Formula & Space group & System & Theory & Ionization potential [eV] & lab value \\
\hline
Bi2Te3 & R-3m & sheet, 3 layers & r²SCAN+D4 & 5.04 & Bi2Te3 (R-3m): ionisation energy = 5.3 eV (photoemission threshold) \\